1. Ag3 As1 O4 in P-43n, No. 218: DFT-LDA electronic DOS in a window of about ±0.4 eV centered on the Fermi energy 0.319 states/eV per atom
2. Ge1 Hf1 O8 Ti2 in Immm, No. 71, F at the O position (F_O) (next to 1 Hf and 2 Ti), 1/32 substitution: r2SCAN+D3(BJ)-ATM substitution energy -0.42 eV